Within r2SCAN+rVV10, vacancy-compensated Ca-doped HfO₂ in the antipolar Pbca structure, 6.25% Ca on cation sites, 3.12% V_O on O sites (εxx = εyy = -2% referred to the polar phase's (001) plane, this phase's own lowest-energy orientation, one SQS realization, Hf₃₀Ca₂O₆₂) (remark: not checked against measurements) is found to have a pseudocubic lattice parameter, shortest axis of 4.922 Å, a middle pseudocubic lattice parameter of 5.136 Å and a maximum pseudocubic lattice parameter of 5.249 Å.
Within HSE, P21/c ZrO₂ co-doped with 6.25% Sc on the cation sublattice and 3.12% Cl on the anion sublattice (fully relaxed, single Zr₃₀Sc₂O₆₂Cl₂ SQS) (remark: not checked against measurements) is found to have a pseudocubic lattice parameter, shortest axis of 5.162 Å, a middle pseudocubic lattice parameter of 5.248 Å and a maximum pseudocubic lattice parameter of 5.288 Å.
Within r²SCAN, the tetragonal (P42/nmc) phase of ZrO₂ doped with Ho on 12.5% of cation sites, with 3.12% of the O sites vacant for charge compensation (fully relaxed, single Zr₂₈Ho₄O₆₂ SQS) (remark: not checked against measurements) is found to have a pseudocubic lattice parameter, shortest axis of 5.139 Å, a middle pseudocubic lattice parameter of 5.140 Å and a maximum pseudocubic lattice parameter of 5.174 Å.
polar orthorhombic (Pca21) ZrO₂ with Mg on 6.25% of the cation sites and compensating vacancies on 3.12% of the O sites (εxx = εyy = +2% referred to the polar phase's (111) plane, this phase's own lowest-energy orientation, one SQS realization, Zr₃₀Mg₂O₆₂) was studied in GGA-PBEsol (remark: not checked against measurements; the best-oriented polar phase is strongly distorted), where its pseudocubic lattice parameter, shortest axis equals 5.084 Å, its middle pseudocubic lattice parameter equals 5.115 Å and its maximum pseudocubic lattice parameter equals 5.244 Å.
Within r²SCAN, tetragonal (P42/nmc) Hf0.25Zr0.75O2 with Sc on 12.5% of the cation sites and compensating vacancies on 3.12% of the O sites (stress-free, one quasi-random Zr21Hf7Sc4O62 cell) (remark: not checked against measurements) is found to have a pseudocubic lattice parameter, shortest axis of 5.079 Å, a middle pseudocubic lattice parameter of 5.082 Å and a maximum pseudocubic lattice parameter of 5.158 Å.
polar orthorhombic (Pca21) HfO₂ with Gd on 6.25% of the cation sites and compensating vacancies on 1.56% of the O sites (εxx = εyy = 0% referred to the polar phase's (001) plane, this phase's own lowest-energy orientation, one SQS realization, Hf₃₀Gd₂O₆₃) was studied in r²SCAN (remark: not checked against measurements), where its pseudocubic lattice parameter, shortest axis equals 5.049 Å, its middle pseudocubic lattice parameter equals 5.092 Å and its maximum pseudocubic lattice parameter equals 5.267 Å.
tetragonal (P42/nmc) Hf0.25Zr0.75O2 with Ga on 6.25% of the cation sites and compensating vacancies on 1.56% of the O sites (stress-free, one quasi-random Zr23Hf7Ga2O63 cell) was studied in r2SCAN+rVV10 (remark: not checked against measurements), where its pseudocubic lattice parameter, shortest axis equals 5.062 Å, its middle pseudocubic lattice parameter equals 5.063 Å and its maximum pseudocubic lattice parameter equals 5.186 Å.
Within DFT-LDA, the tetragonal (P42/nmc) phase of HfO₂ doped with La on 6.25% of cation sites, with 1.56% of the O sites vacant for charge compensation (εxx = εyy = +3% referred to the polar phase's (111) plane, this phase's own lowest-energy orientation, one SQS realization, Hf₃₀La₂O₆₃) (remark: not checked against measurements; the tetragonal cell is distorted, and is tetragonal only on average) is found to have a pseudocubic lattice parameter, shortest axis of 5.093 Å, a middle pseudocubic lattice parameter of 5.117 Å and a maximum pseudocubic lattice parameter of 5.179 Å.